Calculated properties

formula, case, functional, remark, ground-state Bader charge of O [e], "Bader charge on O in the core-hole state, including the charge of the hole [e]", extra electrons in the adsorbate's Bader volumes with the core hole relative to the ground state (overestimate of charge transfer)
hydroxylated (-111) surface of monoclinic HfO2 with 2.3 terminal and 2.3 bridging OH groups per nm², "O atom (in C8H19HfO3; bonded to C and Hf, and to Hf of the surface) of the adsorbed product of the step O-Hf(OtBu)3* + H2O → O-Hf(OH)(OtBu)2* + tBuOH (earlier: Hf(OtBu)4 binds at O-H and loses OtBu as tBuOH), adsorbate coverage of 0.76 per nm²", r²SCAN on r²SCAN+rVV10 geometries, the product may have lower forms, -1.23, -0.73, 0.21